r2SCAN+D4 gives GeAs in P63mc a ρ_calc of 5.31 g/cc, an energy relative to competing phases of 81 meV/atom and an electronic density of states at the Fermi level N(EF) of 0.12 per eV per atom. Experimentally, GeAs (tetragonal high-pressure phase (distorted NaCl), quenched, I4mm) has a density of 6.1 g/cm³ (X-ray density).
GGA-PBE gives PdPtSi in P-62m a ρ_calc of 12.41 g/cc, an energy relative to competing phases of -10 meV/atom, an atomization energy per atom of 5.32 eV/atom and an electronic density of states at the Fermi level N(EF) of 0.19 per eV per atom.